Computed values

GGA-PBEsol predicts that ordered Sc0.2In0.6Ga0.2N [R3m] has a formation energy from the elements of -0.40 eV atom⁻¹.

r²SCAN predicts that Bi2Sr4O(100) surface [I4mm] (film thickness 7.5 Å) has an E_surf of 0.81 J m-2.

r²SCAN gives a neutral vacancy on the Cu sublattice (V_Cu) in barium cuprate [P3_121] (supercell of 36 atoms) an average DOS within approximately ±0.4 eV of the Fermi level of 0.472 states/eV per atom.

N12-SX gives Al3Ga2InP6(100) surface [C2] (film thickness 5.9 Å) a theoretical lowest direct bandgap of 1.269 eV.

r²SCAN predicts that RuMo(100) surface [C2] (film thickness 14.0 Å) has an average nearest-neighbour interatomic distance of 2.570 angstrom, a z_max − z_min of the slab's atomic positions of 12.68 angstrom and a minimum nearest-neighbour distance of 2.480 angstrom.

r²SCAN predicts that a slab cut parallel to the (001) plane of WTa2 (thickness ~10 Å, Nb replacing the outermost Ta atoms) has a work function φ of 3.81 eV.

BEEF-vdW gives a Hg substitutional on Zn (Hg_Zn) (9-fold site) in Al7Zn4Y3 [C2/m] (on 1 of 12 sublattice sites) an average DOS within approximately ±0.4 eV of the Fermi level of 0.368 states/eV per atom.

GGA-PBEsol gives ordered PbS0.2Se0.6Te0.2(100) surface [I4mm] (film thickness 4.3 Å) an E_surf of 0.25 J m-2.

r²SCAN gives Cd substituting for Al in Ag3Al [C2/m] (1 in 8) an average DOS within approximately ±0.4 eV of the Fermi level of 0.269 states/eV per atom.

mBEEF predicts that a neutral vacancy on the Ba sublattice (V_Ba) (8-fold site) in PtBa3As4 [Immm] (supercell of 40 atoms) has a theoretical HOMO-LUMO gap of 0.000 eV.

GGA-PBEsol gives Ni2PdPt [R-3m] (remark: without LO-TO splitting) a maximum zone-center phonon frequency (no LO-TO splitting) of 288 cm-1.

HSE gives V substituting for Ni in L12 Ni3Sn [Pm-3m] (1 in 24) (remark: doubtful: the cells may be in different spin or electronic states, so their differences needn't come from the stated change) an average DOS within approximately ±0.4 eV of the Fermi level of 0.242 states/eV per atom and a net μ_spin per cell of 13.32 μ_B.